Simulation summary

DFT-r2SCAN predicts that Sn_Bi in NiPtBi2O8 [P2/m, No. 10] (substitution level 1/4) has a length of lattice vector a of 4.627 Å, a cell length b of 6.542 Å, a c-axis lattice parameter of 4.661 Å, an average nearest-neighbor distance at the 6-coordinate dopant site of 2.072 Å and a relative variation of the volume per atom of -2.655 %.
DFT-PBEsol predicts that Ce substituting for W in tetragonal WO3 [P4/ncc] (25% Ce) has a length of lattice vector a of 5.414 Å, a c-axis lattice parameter of 8.127 Å, an average nearest-neighbor distance at the 5-coordinate dopant site of 2.193 Å and a relative variation of the volume per atom of 9.868 %.
DFT-HSE06 gives As_P in Cd3PI3 [Pm, No. 6] (substitution level 1/4) a length of lattice vector a of 7.451 Å, a cell length b of 4.501 Å, a c-axis lattice parameter of 7.868 Å, an average nearest-neighbor distance at the 4-coordinate dopant site of 2.577 Å and a relative variation of the volume per atom of 1.025 %.
DFT-PBEsol gives Fe_Ti (site 1 of 2) in HfTi2NbN4 [P4mm, No. 99] (substitution level 1/8) a length of lattice vector a of 3.074 Å, a c-axis lattice parameter of 8.646 Å, an average nearest-neighbor distance at the 6-coordinate dopant site of 2.174 Å and a relative variation of the volume per atom of -0.040 %.
DFT-r2SCAN gives Ba_Sr (next to 4 Ag and 3 Ga) in Sr2AgGa [Amm2, No. 38] (substitution level 1/12) a length of lattice vector a of 4.753 Å, a cell length b of 4.629 Å, a c-axis lattice parameter of 11.59 Å, an average nearest-neighbor distance at the 7-coordinate dopant site of 3.476 Å and a relative variation of the volume per atom of 1.184 %.
r2SCAN+D3(BJ) predicts that Sb4AsTe7 [P-3m1, No. 164] has a length of lattice vector a of 4.325 Å and a c-axis lattice parameter of 23.23 Å.
DFT-r2SCAN predicts that MgSn2 [C2/m, No. 12] has a length of lattice vector a of 10.47 Å, a cell length b of 3.289 Å, a c-axis lattice parameter of 9.731 Å, a ρ_calc of 5.747 g/cc, an avg. NN distance r_NN of 3.042 Å and a conventional unit cell angle β of 115.5 °.
DFT-r2SCAN gives Ta_Zr (7-fold site) in Zr3CoSi3 [C2/m, No. 12] (substitution level 1/18) a length of lattice vector a of 9.923 Å, a cell length b of 3.829 Å, a c-axis lattice parameter of 12.79 Å, an average nearest-neighbor distance at the 7-coordinate dopant site of 2.771 Å and a relative variation of the volume per atom of -0.872 %.
DFT-r2SCAN gives Mo3RuC2N2 [P-3m1, No. 164] a length of lattice vector a of 2.893 Å and a c-axis lattice parameter of 11.18 Å.
DFT-r2SCAN predicts that ordered CaSe0.5Te0.5 [P4/mmm, No. 123] has a length of lattice vector a of 4.367 Å and a c-axis lattice parameter of 6.175 Å.
DFT-r2SCAN gives Ti4AlC2O [Amm2] a length of lattice vector a of 12.02 Å, a cell length b of 3.018 Å, a c-axis lattice parameter of 5.229 Å, a ρ_calc of 4.527 g/cc, an avg. NN distance r_NN of 2.208 Å and a mean C–neighbor distance (6 nearest neighbors) of 2.094 Å.
DFT-r2SCAN gives Si_C (site 3 of 3) in TaNb5C6 [P-3m1, No. 164] (substitution level 1/24) a length of lattice vector a of 3.188 Å, a c-axis lattice parameter of 15.63 Å, an average nearest-neighbor distance at the 6-coordinate dopant site of 2.427 Å and a relative variation of the volume per atom of 2.071 %.